| formula | symmetry | theory | compression modulus [GPa] |
|---|---|---|---|
| SrN$_{3}$Cl | P2$_{1}$/m | B3LYP+SOC | 39 |